Computed values

## hafnium titanium phosphide (Hf2Ti2P) (#164)
WC results
remark: doubtful: the average over energy may be far from the value at the Fermi level itself, and can even change the other way
N(E) within ~0.2 eV of E_F: 1.072 states/eV per atom

## HfTa3P4 (Pm-3m)
PET-OMAD-S (machine-learned potential) results
bulk modulus K: 186 GPa

## intermetallic Co2Al3 (#164)
SevenNet-l3i5 (machine-learned potential) results
C44: 72.23 GPa
Poisson's ratio (Voigt–Reuss–Hill average): 0.296
longitudinal sound speed in the polycrystalline material: 7.221 km s⁻¹
transverse elastic wave velocity in the polycrystal: 3.883 km s⁻¹
elastic Debye temperature θ_D: 539.7 K

## Hf2VIrO8 (Cmm2)
PBEsol results
elastic Debye temperature θ_D: 479.9 K

## LiMgAuSe2 (Pccm)
SevenNet-l3i5 (machine-learned potential) results
bulk modulus K: 25 GPa

## PbS4Te2Zn5 (#8)
r2SCAN+rVV10 results
computed bandgap: 1.6 eV

## Al2Ga3N4P (#8)
PBEsol results
volume per atom: 12 Å³ per atom

## ordered Ba2Zn0.5Cd0.5 (#65), -4.5% isotropic strain within the (001) plane
PBEsol results
remark: without LO-TO splitting
maximum zone-center phonon frequency (no LO-TO splitting): 117 cm^-1

## AgLaSeTe (#166)
mBEEF results
average electron effective mass: 0.67 mₑ

## Mg3ZnO4 (Pmmm), -3% uniaxial strain along [010], other dimensions held
LDA results
computed minimum direct band gap: 4.037 eV

## AlGaN2 (R3m), -0.8% biaxial strain in the (0001) plane
r²SCAN results
a: 3.110 Å
c: 30.83 Å
mass density: 4.811 g/cm^3
mean nearest-neighbour distance: 1.901 Å
distance from nitrogen to the closest atom in its first coordination shell: 1.881 Å
largest N–ligand distance in the first coordination shell: 1.956 Å

## WNi3Zn2 (P4/mmm)
AM05 results
ΔE_f: -0.2 eV atom⁻¹

## HfS2Se4Zr2 (#156)
rVV10 results
ΔE_f: -1.4 eV atom⁻¹

## Pb2S2SnTe (#164), at a pressure of 4 GPa
r²SCAN results
volume change: -6.530 %

## niobium(II) sulfide (#187), -1% isotropic strain within the (10-10) plane
rev-vdW-DF2 results
N(E) within ~0.2 eV of E_F: 0.618 states/eV per atom
mean carrier speed at the Fermi energy: 5.642 10⁵ m/s
elastic strain energy: 3.416 meV atom⁻¹
half-trace of the in-plane stress tensor (compression negative): -3.608 GPa

## BaGeSiZn2 (#44), at the lattice parameters of BaZn2AlGe
PBEsol results
computed bandgap: 0.0 eV

## Cu2FeS4Si (#121)
HSE06 results
remark: not the ground state
net magnetization: 0.5 μB/atom

## LaAg2GeSi (I4mm), +1.2% biaxial strain in the (001) plane
SevenNet-0 (machine-learned potential) results
lowest q = 0 optical phonon frequency ν_opt (minus sign if imaginary): 62.30 cm^-1

## magnesium tin selenide (MgSnSe2) (#156)
PBEsol on HSE06 bands+SOC results
mean mobility of electrons over crystal directions at 300 K: 109.4 cm² V⁻¹ s⁻¹
electron mobility perpendicular to the c axis at 300 K: 126.1 cm² V⁻¹ s⁻¹
μ_n (∥ c, T = 300 K): 76.07 cm² V⁻¹ s⁻¹
Tr(μ_h)/3 at T = 300 K: 29.67 cm² V⁻¹ s⁻¹
hole mobility in the ab plane at 300 K: 23.12 cm² V⁻¹ s⁻¹
c-axis hole mobility at 300 K: 42.77 cm² V⁻¹ s⁻¹

## Ag2GePbS2Se2 (#5)
PET-MAD-S 1.6 (machine-learned potential) results
remark: without LO-TO splitting
maximum zone-center phonon frequency (no LO-TO splitting): 350 cm^-1

## Cs3FI2 (#164)
PBEsol results
ΔE_f: -2.0 eV atom⁻¹

## Nb2VMoC4 (R3m)
HSE06 results
computed bandgap: 0.0 eV

## VCr (Pm-3m)
r²SCAN results
remark: without LO-TO splitting
maximum zone-center phonon frequency (no LO-TO splitting): 323 cm^-1

## intermetallic ReIn (#191), at the lattice parameters of MnIn
LAK results
computed bandgap: 0.0 eV

## NaAgSe (Cmme), on the lattice of NaAgS
PBEsol+D3(BJ) results
computed bandgap: 1.8 eV

## CGaOSc (#166)
MS0 results
directionally averaged hole effective mass (harmonic mean): 0.300 mₑ

## intermetallic V4GaSn (#123)
HSE06 results
volume per atom: 15 Å³ per atom

## intermetallic VIrCo (#194), +0.75% isotropic strain within the (0001) plane
HSE06 results
volume per atom: 12 Å³ per atom

## HfZrAl4 (F-43m)
PBEsol results
volume per atom: 17 Å³ per atom

## francium lutetium indium iodide (Fr2LuInI6) (#225)
SOGGA11 results
volume per atom: 64 Å³ per atom

## intermetallic Ru3Al (#225)
r²SCAN results
N(E) within ~0.2 eV of E_F: 0.870 states/eV per atom
mean carrier speed at the Fermi energy: 2.614 10⁵ m/s
spin polarization ratio near the Fermi energy: 49.04 %
highest spin moment of any atom: 1.667 μ_B

## yttrium zirconium boride (YZrB4) (#71)
mBEEF results
volume per atom: 11 Å³ per atom